Simulation summary

Formula; Symmetry; System; Method; S (AMSET, p = 10¹⁹ cm⁻³, T = 300 K) [uV/K]; p-type PF_max (AMSET, 300 K) [μW/(cm K²)]; Maximum p-type thermoelectric figure of merit at room temperature (assumed κ_L)
tetragonal PbTiO3; -; temperature: 300, bands: hse06, carriers: holes, doping: 19; AMSET (r²SCAN's bands fitted to HSE06's, with spin-orbit coupling); 237; 12.2; 0.27
Cs2LiBiBr6; Fm-3m; temperature: 300, bands: hse06, carriers: holes, doping: 19; AMSET (r²SCAN's bands fitted to HSE06's, with spin-orbit coupling); 459; 20.8; 0.44